Computed values

Compound & Symmetry & Case & Method & Result \\
\hline
Ga3Al5PAs7 & Pm, monoclinic & uniaxial strain ε = +0.8% along [001] & HSE & a-axis lattice constant 6.903 angstrom; b-axis length 3.994 angstrom; c-axis length 13.35 angstrom; density ρ 4.124 g/cm³; mean nearest-neighbor separation 2.438 angstrom; distance from phosphorus to the closest atom in its first coordination shell 2.390 angstrom \\
C6H3F3 & C2/c & at 4.5 GPa & r²SCAN+D3(BJ) & calculated electronic band gap 4.5 eV \\